DFT results

HfO2/SiO2 on Si(001), Si atom (bonded to 1 O at 1.68 Å and 3 Si at 2.39 to 2.54 Å; 1.3 Å from the defect's centre; 0.4 Å into the Si from the Si/SiO2 interface at the channel's lower face) at an O vacancy (charge 0; 0.2 Å into the Si from the Si/SiO2 interface at the channel's lower face) in a stack | PBEsol ΔSCF on HSE06 geometries (remark: atoms' shifts narrowly missed their lab check; one small model of the interface; the frozen core made Si's shifts 12% too large in test molecules) | Si 2p BE shift vs. the same atom without the defect: -0.63 eV | ΔE_B^initial(Si 2p) vs. the same atom without the defect: -0.23 eV | final-state term of ΔE_B(Si 2p) relative to the same atom in the defect-free model: -0.40 eV
SiO₂-capped Si₀.₇₅Ge₀.₂₅(001) pseudomorphically strained to silicon, Si atom (bonded to 1 H at 1.66 Å, 3 Si at 2.32 to 2.33 Å and 1 Ge at 2.57 Å; bonded to the added H; 8.0 Å into the Si0.75Ge0.25 from the other interface) at interstitial H (charge -1; 8.9 Å into the Si0.75Ge0.25 from the interface) in a stack | PBEsol ΔSCF on HSE06 geometries (remark: atoms' shifts narrowly missed their lab check; one small model of the interface; the alloy is an ordered stand-in; the frozen core made Si's shifts 12% too large in test molecules) | ΔBE(Si 2p) vs. the interior average of defect-free Si₀.₇₅Ge₀.₂₅: -0.43 eV | initial-state contribution to the Si 2p core-level shift relative to the mean line position inside defect-free Si₀.₇₅Ge₀.₂₅: -0.47 eV | final-state contribution to the Si 2p binding-energy shift relative to the mean line inside defect-free Si₀.₇₅Ge₀.₂₅: 0.04 eV
HfO₂ layer on the (001) surface of silicon, Si atom (bonded to 1 O at 1.62 Å, 1 N at 1.84 Å and 2 Si at 2.41 to 2.44 Å; bonded to the added N; 0.8 Å into the Si from the interface) at a Si dangling bond (backed by three Si) with N in place of the Si (charge 0; 1.2 Å into the Si from the interface) in a stack | r²SCAN ΔSCF on HSE06 geometries (remark: atoms' shifts narrowly missed their lab check; one small model of the interface; the frozen core made Si's shifts 12% too large in test molecules) | Si 2p BE shift vs. the same atom without the defect: 0.64 eV
4H-CSi, As–Si defect pair (AsSi–SiC), 4H polytype, charge -1, on the C site with 4 Si at 1.88 to 1.90 Å and the Si site with 4 C at 1.88 to 1.89 Å, atom: Si with 3 Si at 2.17 to 2.19 Å and 1 As at 2.23 Å, part of the defect | PBEsol ΔSCF on r²SCAN geometries (remark: such values missed their lab check; the frozen core may make Si's shifts 10 to 20% too large) | Si 2p XPS chemical shift vs. the mean of all silicon sites in the defect-free crystal: -2.56 eV
nitrided SiO2 on the polar faces of 4H-SiC, Si atom (bonded to 1 H at 1.47 Å, 3 O at 1.71 to 1.75 Å and 1 N at 1.89 Å; bonded to the added H; 2.4 Å into the amorphous SiO2 from the interface at the Si face (0001) of 4H-SiC) at interstitial H (charge -1; 2.1 Å into the amorphous SiO2 from the interface at the Si face (0001) of 4H-SiC) in a stack | HSE06 ΔSCF (remark: atoms' shifts narrowly missed their lab check; one small model of the interface; the frozen core made Si's shifts 12% too large in test molecules) | Si 2p BE shift vs. the same atom without the defect: -1.98 eV
Si₄O₅N₂ layer on the (001) surface of silicon, Si atom (bonded to 3 O at 1.59 to 1.63 Å and 1 N at 1.72 Å; 3.0 Å from the defect's centre; 0.9 Å into the amorphous Si4O5N2 from the interface) at an N vacancy (charge 0; spin moment 1 μB; 3.0 Å into the amorphous Si4O5N2 from the interface) in a stack | r²SCAN ΔSCF on HSE06 geometries (remark: atoms' shifts narrowly missed their lab check; one small model of the interface; the mean of any spin-split line; atoms move off their sites; the frozen core made Si's shifts 12% too large in test molecules; includes this model's interface dipole) | Si 2p binding energy minus its mean over interior atoms of the silicon without the defect: 3.24 eV
SiO₂ layer on the (001) surface of silicon, Si atom (bonded to 1 Br at 2.22 Å and 3 Si at 2.32 to 2.40 Å; bonded to the added Br; 0.9 Å into the Si from the interface) at a Si dangling bond (backed by three Si, a model of the Pb1 centre) with added Br (charge 0; at the interface) in a stack | HSE06 ΔSCF (remark: atoms' shifts narrowly missed their lab check; one small model of the interface; the frozen core made Si's shifts 12% too large in test molecules) | Si 2p BE shift vs. the same atom without the defect: 0.60 eV
SiO₂/Si₃N₄ stack, Si atom (bonded to 2 O at 1.65 to 1.66 Å and 2 N at 1.70 to 1.71 Å; 1.6 Å from the defect's centre; 1.3 Å into the amorphous Si3N4 from the interface) at an O vacancy (charge +2; 0.2 Å into the amorphous SiO2 from the interface) in a stack | PBEsol ΔSCF on HSE06 geometries (remark: atoms' shifts narrowly missed their lab check; one small model of the interface; the defect has rebonded away from its first site; the frozen core made Si's shifts 12% too large in test molecules; not converged with the cell's size) | Si 2p BE shift vs. the same atom without the defect: 1.67 eV | ΔE_B^initial(Si 2p) vs. the same atom without the defect: 1.77 eV
cubic Y2O3 (Ia-3), Hf on Y's site next to Si on Y's site, charge 0, on the Y site with 6 O at 2.25 to 2.33 Å, atom: Si with 3 O at 1.70 to 1.71 Å and 3 Y at 2.91 to 3.02 Å, part of the defect | HSE06 ΔSCF on r²SCAN geometries (remark: such values missed their lab check; the frozen core may make Si's shifts 10 to 20% too large) | Si 2p core-level shift with respect to Si_Y in the +1 charge state: -1.67 eV
HfO₂/SiO₂/Si₀.₅Ge₀.₅(001) (channel strained to Si), Si atom (bonded to 1 F at 1.60 Å, 1 O at 1.62 Å, 1 Si at 2.32 Å and 1 Ge at 2.37 Å; bonded to the added F; 0.5 Å into the Si0.5Ge0.5 from the Si0.5Ge0.5/SiO2 interface at the channel's lower face) at a Si dangling bond (backed by one Ge, one O and one Si) with added F (charge 0; 0.2 Å into the amorphous SiO2 from the Si0.5Ge0.5/SiO2 interface at the channel's lower face) in a stack | PBEsol ΔSCF on HSE06 geometries (remark: atoms' shifts narrowly missed their lab check; one small model of the interface; the alloy is an ordered stand-in; the frozen core made Si's shifts 12% too large in test molecules) | ΔBE(Si 2p) vs. the interior average of defect-free Si₀.₅Ge₀.₅: 1.64 eV | initial-state contribution to the Si 2p core-level shift relative to the mean line position inside defect-free Si₀.₅Ge₀.₅: 0.86 eV | final-state contribution to the Si 2p binding-energy shift relative to the mean line inside defect-free Si₀.₅Ge₀.₅: 0.78 eV
HfO₂/SiO₂/Si₀.₇₅Ge₀.₂₅(001) (channel strained to Si), Si atom (bonded to 1 H at 1.50 Å, 2 Si at 2.34 to 2.35 Å and 1 Ge at 2.40 Å; bonded to the added H; 1.5 Å into the Si0.75Ge0.25 from the Si0.75Ge0.25/SiO2 interface at the channel's upper face) at a Si vacancy with added 3 H (charge -1; 3.2 Å into the Si0.75Ge0.25 from the Si0.75Ge0.25/SiO2 interface at the channel's upper face) in a stack | PBEsol ΔSCF on HSE06 geometries (remark: atoms' shifts narrowly missed their lab check; one small model of the interface; the alloy is an ordered stand-in; the frozen core made Si's shifts 12% too large in test molecules) | ΔBE(Si 2p) vs. the interior average of defect-free Si₀.₇₅Ge₀.₂₅: -0.51 eV | initial-state contribution to the Si 2p core-level shift relative to the mean line position inside defect-free Si₀.₇₅Ge₀.₂₅: -0.78 eV | final-state contribution to the Si 2p binding-energy shift relative to the mean line inside defect-free Si₀.₇₅Ge₀.₂₅: 0.27 eV
ZrO₂/SiO₂ (IL)/Si(001), Si atom (bonded to 1 H at 1.72 Å and 4 Si at 2.33 to 2.53 Å; bonded to the added H; 7.4 Å into the Si from the Si/SiO2 interface at the channel's upper face) at interstitial H (charge -1; 7.4 Å into the Si from the Si/SiO2 interface at the channel's lower face) in a stack | PBEsol ΔSCF on HSE06 geometries (remark: atoms' shifts narrowly missed their lab check; one small model of the interface; the frozen core made Si's shifts 12% too large in test molecules) | Si 2p BE shift vs. the same atom without the defect: -0.38 eV | ΔE_B^initial(Si 2p) vs. the same atom without the defect: -0.40 eV | final-state term of ΔE_B(Si 2p) relative to the same atom in the defect-free model: 0.02 eV
hafnon (HfO₄Si), P–H defect pair (P_Si–Hᵢ), charge -2, atom: Si with 1 H at 1.55 Å, 4 O at 1.73 to 1.78 Å and 1 P at 2.30 Å, 1.5 Å from the defect | r²SCAN ΔSCF (remark: such values missed their lab check; the frozen core may make Si's shifts 10 to 20% too large) | Si 2p BE shift vs. pristine crystal: -1.56 eV | initial-state contribution to the Si 2p core-level shift relative to the perfect crystal: -0.98 eV | final-state relaxation contribution to the Si 2p BE shift from the perfect-lattice value: -0.58 eV
SiO2 on the polar faces of GaN, Si atom (bonded to 3 O at 1.60 to 1.97 Å and 1 Si at 2.39 Å; 0.9 Å from the defect's centre; 2.0 Å into the amorphous SiO2 from the interface at the N face (000-1) of GaN) at an O vacancy (charge 0; 2.7 Å into the amorphous SiO2 from the interface at the N face (000-1) of GaN) in a stack | HSE06 ΔSCF (remark: atoms' shifts narrowly missed their lab check; one small model of the interface; the frozen core made Si's shifts 12% too large in test molecules) | Si 2p BE shift vs. the same atom without the defect: 0.11 eV
Si3N4 on the polar faces of Al0.25Ga0.75N, Si atom (bonded to 3 N at 1.71 to 1.79 Å and 1 Se at 2.27 Å; bonded to the added Se; 2.1 Å into the amorphous Si3N4 from the interface at the metal face (0001) of Al0.25Ga0.75N) at an N dangling bond (backed by two Si and one Al) with Se in place of the N (charge 0; 1.4 Å into the amorphous Si3N4 from the interface at the metal face (0001) of Al0.25Ga0.75N) in a stack | HSE06 ΔSCF (remark: atoms' shifts narrowly missed their lab check; one small model of the interface; the frozen core made Si's shifts 12% too large in test molecules) | Si 2p BE shift (reference: mean peak position inside the amorphous Si₃N₄, defect absent): -0.24 eV
Si₂N₂O layer on the (001) surface of silicon, Si atom (bonded to 3 O at 1.63 to 1.66 Å and 1 Si at 2.47 Å; 1.4 Å from the defect's centre; 1.3 Å into the amorphous Si2N2O from the interface) at an O vacancy (charge 0; 0.1 Å into the Si from the interface) in a stack | r²SCAN ΔSCF on HSE06 geometries (remark: atoms' shifts narrowly missed their lab check; one small model of the interface; the frozen core made Si's shifts 12% too large in test molecules) | Si 2p BE shift vs. the same atom without the defect: -0.85 eV